compound  symmetry  case  method  remark  result
adsorbed Ni monomer on compressively strained Rh(111) (1.5%, biaxial)  -  -  GGA-PBEsol  the same calculation in r2SCAN+rVV10 missed its lab check on metal adatoms; functionals disagree on its spin  adsorption energy referenced to the isolated gas-phase atom (negative if bound) -4.288 eV
amorphous In-Ga-Zn-O (In:Ga:Zn = 3:2:1)  -  O atom (bonded to 2 In and 2 Ga; to 1 In and 2 Ga without the defect; 2.71 Å from the defect) at interstitial H (charge -1; as H on metal; nearest metals In at 1.8 Å, In at 1.9 Å, Ga at 2.9 Å, Ga at 3.0 Å and Ga at 3.1 Å)  r²SCAN  such values missed their lab check; a learned potential made the glass; usually not the lowest form at this charge; includes a lasting rearrangement of the glass  NQCC C_Q for ¹⁷O 2.22 MHz; quadrupole asymmetry parameter η 0.27
single adsorbed manganese atom on (111)-oriented silver strained 1.5% in biaxial tension  -  -  transition-state theory on r2SCAN+rVV10  not checked against measurements; only a scale, as the barrier is under 3 kT  hop frequency per pathway in the easiest direction at 25 °C 2.5e+11 s⁻¹; hop frequency per pathway in the easiest direction at 100 °C 3.6e+11 s⁻¹; hop frequency per pathway in the easiest direction at 250 °C 5.6e+11 s⁻¹; hop frequency per pathway in the easiest direction at 400 °C 7.1e+11 s⁻¹
wurtzite AlN  P63mc  Hf on Al's site next to Hf on Al's site, in its lowest form at each charge  HSE06  the spin is unsure; it may have changed its form; not checked against measurements  (0/-1) charge transition level above the VBM at -2% biaxial strain in the (001) plane 5.238 eV
wurtzite AlN with Hf on 6.25% of the cation sites and compensating vacancies on 2.08% of the cation sites  -  (0001) film at +2% biaxial strain, one quasi-random Al44Hf3N48 cell, lowest unconstrained path found for polarization reversal in 48 formula units  LDA  not checked against measurements  polarization reversal barrier 70.7 meV per formula unit
aqueous conversion of [Ba(C3H2O4)(H2O)8] (tricapped trigonal prismatic, singlet, ligand bound by 1 carboxyl O) to [Ba(C3H2O4)(H2O)7] (dodecahedral, singlet, ligand bound by 1 carboxyl O)  -  balanced by liquid water; ligand, in any protonation state: malonate  ωB97M-V/SMD//B3LYP-D4 with no outer waters  not checked against measurements  standard Gibbs energy difference (products − reactants) at 25 °C -16.9 kJ mol⁻¹
t-phase Hf0.5Zr0.5O2 (space group P42/nmc) with 6.25 cation% Ba and 6.25 cation% W  -  zero external stress, random alloy modelled by one Hf14Zr14Ba2W2O64 SQS  r2SCAN+rVV10  the tetragonal cell is distorted, and is tetragonal only on average  V/N_cation 34.51 Å^3
CH3NCH2 on Al3Ti(110) with Al termination and an C precoverage of 11.4 per nm²  -  A = 1.4 nm²  rev-vdW-DF2  this method missed its lab check on clean surfaces; the surface itself rearranges; may include a further rebuilding of the surface  energy of adsorption (negative = exothermic) -2.39 eV; ΔE_ads relative to the clean surface (positive = weaker adsorption) -1.03 eV
ordered Hf0.5Zr0.5O2  Pc  C_O center, O site, 1 Hf + 2 Zr neighbours at a mean 2.11 Å, net moment 1 μB at charge +1 and 0 μB at charge 0, metastable form at charge +1  r²SCAN  one charge is never the lowest (negative U)  mass-weighted structural difference ΔQ = (Σ m_i ΔR_i²)^½ between charge states +1 and 0 2.53 amu^½ Å; maximum displacement of any atom between the q = +1 and q = 0 geometries 0.13 Å
Si0.5Ge0.5(100)(2×1)-H with all dimer atoms singly H-terminated  -  reaction Si-H* + Sn(NMe2)4 → Si-Sn(NMe2)3* + HNMe2 (ligand exchange on a hydrogen-ended surface), surface supercell of 1.22 nm²  ωB97M-V//r2SCAN+rVV10  not checked against measurements; one random arrangement of the alloy  binding energy before reaction (negative if bound) -0.82 eV; reaction energy after desorption of the gaseous product, relative to the separated reactants -0.87 eV; energy of the separated products relative to the separated reactants, at the best site found -1.22 eV; reaction energy excluding product desorption (separated reactants to adsorbed products) -0.75 eV
Ta  Im-3m  random distribution of Mg on the Ta sublattice, concentration of 6.0 per 100 host sites  GGA-PBEsol  -  typical nearest-neighbor distance d(Mg–Mg) 3.59 Å; typical nearest-neighbor distance from Mg to Ta 2.88 Å; typical nearest-neighbor distance d(Ta–Ta) 2.80 Å
single Mn atom adsorbed on Ni(100)  -  -  RPBE  the same calculation in r2SCAN+rVV10 missed its lab check on barriers  E_a for hopping along the fast-diffusion direction 0.463 eV
ZnInGaO4  R3m  Fe_i center, ordered approximant, q = +3 defect with 5 unpaired e⁻  r2SCAN + T-matrix  not checked against measurements; the defect's scattering is probably a little low; a charged defect's resonance can depend on the cell's size; leaves out scattering by the defect's spin or reorientation; the real, disordered material conducts heat much less well  ν_res, lowest resonant scattering frequency of phonons, sharp or broad, from phase shifts 1.8 THz
rutile GeO2  P42/mnm  Si_Ge–H_i, charge +1, Cs symmetry, local vibrational mode: the 3rd highest of 4, a bend or wag of H across its bond to O  r²SCAN  -  harmonic frequency ω 960 cm-1; harmonic LVM frequency with one ¹⁶O located 0.99 Å from the defect H replaced by ¹⁸O 956 cm-1
zinc-blende InP  F-43m  Ga_P center, charge 0, spin 1, about C3v symmetry, nucleus: In with 3 P at 2.54 to 2.57 Å and 1 Ga at 2.69 Å, 2.69 Å from the atom with the most spin, mean of 3 alike  DD-PBE0 on HSE06 geometries  the ground state is unsure  Voronoi spin population of the atom 0.170 electrons
dissociation of adsorbed CH3OH into adsorbed CH3O and H on C6H6-precovered Mo(110) (1.7 C6H6 per nm²)  -  A = 1.75 nm²  harmonic transition-state theory on r2SCAN+rVV10//rev-vdW-DF2  the same calculation in rev-vdW-DF2 missed its lab check on clean surfaces' barriers; any barrier to entering the layer is left out  log10 of the reactive sticking probability at 300 °C, assuming no blocking by the layer 0.0